When S replacing C neighboring vanadium replacing Si in 4H-SiC (4H polytype, charge +3, on the C site with 4 Si at 1.89 Å and the Si site with 4 C at 1.88 to 1.89 Å, atom: V with 4 C at 1.90 to 2.19 Å, 1 S at 2.47 Å and 3 Si at 2.58 to 2.59 Å, part of the defect) is calculated with HSE06 ΔSCF on r²SCAN geometries (remark: such values missed their lab check, which had only other elements), the V 2p core-level binding-energy shift relative to vanadium (V) on the Si site at charge +1 is 0.75 eV.